First-principles data

Ru$_{5}$Zr$_{4}$Sc (P4/mmm, #123) by r2SCAN => Sc-site V$_{zz}$ -0.09 ×10²¹ V/m², EFG asymmetry parameter η at the Sc site 0.00, magnitude of C$_{Q}$(Sc) 0.468 MHz, highest NQR transition frequency for Sc 0.100 MHz
YZrCu6 (Pmm2) by r2SCAN => reflectivity at 450 nm 48 %, reflectivity at 550 nm 51 %, reflectivity at 633 nm 58 %, reflectivity at 650 nm 58 %
Sr2Zn4GaSi3 (P-4m2) by r2SCAN => Zn–Si nearest-neighbor distance 2.46 Å, Zn–Ga nearest-neighbor distance 2.57 Å, Sr–Si nearest-neighbor distance 3.24 Å
FeMnSb (Pnma, #62) by r2SCAN => 5p-projected electron count per Sb site in the occupied bands 4.0, occupied Sb 5p band center relative to the Fermi level -3.85 eV
green phase CuY$_{2}$BaO$_{5}$ by r2SCAN => effective electron mass in the b direction 9.8 m0, m$_{e}$* along a 18 m0
ordered TiPdCuIn$_{0.5}$Al$_{0.5}$ (P$\bar{4}$m2, #115) by r2SCAN => volume-normalised absorption cross-section of a small spherical particle in water over 400–700 nm 13 μm²/μm³, volume-normalised absorption cross-section of a small spherical particle in water over 700–1350 nm 5.8 μm²/μm³
CoY$_{2}$C (Immm, #71) by r2SCAN+rVV10 => 4d-projected electron count per Y site in the occupied bands 2.0, occupied Y 4d band center relative to the Fermi level -1.90 eV, 3d-projected electron count per Co site in the occupied bands 7.7, occupied Co 3d band center relative to the Fermi level -2.42 eV, 2p-projected electron count per C site in the occupied bands 3.4, occupied C 2p band center relative to the Fermi level -3.56 eV
AuZr$_{2}$Sc (P4mm, #99) by r2SCAN => Sc-site V$_{zz}$ 0.17 ×10²¹ V/m², EFG asymmetry parameter η at the Sc site 0.00, magnitude of C$_{Q}$(Sc) 0.888 MHz, highest NQR transition frequency for Sc 0.190 MHz
ordered LiZrIrSn$_{0.5}$Ge$_{0.5}$ (P$\bar{4}$m2, #115) by r2SCAN => hole effective mass in the ab plane 0.88 m0, effective mass of holes in the c direction 0.65 m0
ordered Zr$_{0.5}$Ti$_{0.5}$Ga (P4/mmm, #123) by r2SCAN => formation enthalpy -0.54 eV atom⁻¹
AlGaAu$_{2}$La (P4/nmm, #129) by r2SCAN => Bader volume averaged over La sites 22.4 Å3, Bader volume averaged over Au sites 28.5 Å3, Bader volume averaged over Ga sites 15.7 Å3, Bader volume averaged over Al sites 9.0 Å3
Au$_{3}$Zr$_{2}$ (P4/nmm, #129) by r2SCAN => interband part of Im ε(ω) at a photon energy of 3 eV 15, interband part of Im ε(ω) at a photon energy of 5 eV 12